[G0W0 with the Bethe-Salpeter equation (from r2SCAN)] Li₂O₁₁Ta₄ [R-3c] (remark: estimated for the indirect exciton, with the direct one at 4.91 eV): theoretical optical band gap (G0W0-BSE) = 4.76 eV
[r2SCAN+U] Nb₂O₁₄Ti₅ [Cmm2]: mass density = 4.68 g/cc, ΔE vs. competing phases = 6 meV per atom
[r2SCAN+DMFT at 600 K with a fixed double counting, paramagnetic] MgN₄Ti₃ [Cmmm]: paramagnetic DMFT band gap = 0.0 eV, mass renormalisation factor within DMFT = 1.20, coefficient of the T-linear electronic heat capacity per formula unit in DMFT = 6.4 mJ/(mol K²), maximum DMFT instantaneous local moment √⟨m_z²⟩ = 1.41 Bohr magnetons, largest long-time local moment (z component, paramagnetic DMFT) = 0.10 Bohr magnetons
[r2SCAN meta-GGA] C₄Nb₅Ti [C2/m]: mass density = 7.24 g/cc, ΔE vs. competing phases = 46 meV per atom, cohesive energy (E_coh) = 7.39 eV per atom, density of states at the Fermi energy = 0.38 per eV per atom
[r2SCAN+rVV10] P₂Cl₄ (tetrachlorodiphosphine) [P-1], (100) surface: γ_surf = 0.10 J m-2
[AFQMC on cohesion (with the RPA's size correction)] CaI₄Na₂ [Cmmm]: cohesive energy from auxiliary-field quantum Monte Carlo = 3.071 eV per atom, relative correlation contribution to the cohesive energy = 28 %
[r2SCAN+U] O₆Ti₂V [P4₂/mnm]: mass density = 4.37 g/cc, ΔE vs. competing phases = 21 meV per atom
[the RPA on formation and cohesion (on r2SCAN's orbitals)] CaClO₂Sb [P2₁/m]: cohesive energy E_coh from ACFDT-RPA = 4.36 eV per atom, formation energy E_f at the RPA level = -2.29 eV per atom
[r2SCAN meta-GGA] Co₂NaS₄ [Pm]: volume per atom = 18.1 Å³ per atom
[r2SCAN+rVV10] SeS7 [P1]: magnetization M = 0.00 μ_B/atom
[r2SCAN meta-GGA] Th3Pd2Ge4 [C2/m], (310) surface: γ_surf = 1.14 J m-2
[r2SCAN+U] Bi₂Fe₄O₉ [Pbam]: mass density = 6.35 g/cc; vs lab value: density 6.51 g/cm³ (orthorhombic, ceramic)
[r2SCAN meta-GGA] M'-yttrium orthotantalate [P2/c]: magnetization M = 0.00 μ_B/atom
[HSE06 hybrid DFT] Rb3BAs2 [C2/c]: enthalpy of formation = -0.38 eV per atom
[r2SCAN meta-GGA] TmCoGa3 [Pnma], (001) surface: γ_surf = 1.62 J m-2
[r2SCAN+U] Cu₅MgO₈ [I-4m2]: shear modulus G = 65 GPa, tensile modulus = 174 GPa
[r2SCAN+U+rVV10] Mg5V2O10 [P21/m], no spin: enthalpy of formation = -2.77 eV per atom
[r2SCAN meta-GGA] BeCaO₅Y₂ [Pnma], (201) surface: γ_surf = 1.26 J m-2
[r2SCAN+rVV10] InVO4 [Cmcm]: shear modulus G = 45 GPa, tensile modulus = 116 GPa
[r2SCAN meta-GGA] ZnSO₄ (anhydrous zinc sulfate) [I-4]: incompressibility = 19 GPa
[r2SCAN meta-GGA] In₄Rb [I4/mmm]: enthalpy of formation = -0.24 eV per atom
[isotropic Eliashberg theory in PBEsol] IrSiZr [Pnma]: superconducting T_c within the isotropic approximation to Eliashberg theory = 2.5 K; vs lab value: superconducting temperature 2.04 K (C37 (Co2Si type))
[PBEsol+DMFT at 600 K] Mn₃TeO₆ (trimanganese tellurate) [R-3]: smaller of the magnetic-ion shares of the valence and conduction band edge states in DMFT, taken as 0 when no gap exists or a wide band sets it = 0.00 %
[DD-r2SCANH with spin-orbit coupling] Ag₂BaGeS₄ [I-42m]: theoretical bandgap = 2.07 eV; vs lab value: band gap 2.02 eV (tetragonal)
[rev-vdW-DF2] InSiTe₃ [R-3]: volume per atom = 31.2 Å³ per atom
[r2SCAN meta-GGA] O₂PbY₂ [I4/mmm]: mass density = 6.71 g/cc, ΔE vs. competing phases = -27 meV per atom, cohesive energy (E_coh) = 6.15 eV per atom, density of states at the Fermi energy = 0.24 per eV per atom
[r2SCAN meta-GGA] Li5Ti3S8 [R-3m]: mass density = 2.79 g/cc, ΔE vs. competing phases = 13 meV per atom, cohesive energy (E_coh) = 4.41 eV per atom, density of states at the Fermi energy = 0.18 per eV per atom
[AFQMC on cohesion (with the RPA's size correction)] SrCuTeF [P4/nmm]: cohesive energy from auxiliary-field quantum Monte Carlo = 4.217 eV per atom, relative correlation contribution to the cohesive energy = 35 %
[HSE06 hybrid DFT] InSeTe [P2₁/c]: theoretical bandgap = 1.35 eV
[r2SCAN meta-GGA] CoFe₄ [I4/m]: enthalpy of formation = -0.10 eV per atom
[r2SCAN meta-GGA] Co6Al5Si [Cmmm]: mass density = 6.39 g/cc, ΔE vs. competing phases = -7 meV per atom, cohesive energy (E_coh) = 4.79 eV per atom, density of states at the Fermi energy = 0.23 per eV per atom
[HSE06 hybrid DFT] Ag₃CsSe₅Tb₂ [Cmcm] (remark: 4f levels left out): theoretical bandgap = 2.06 eV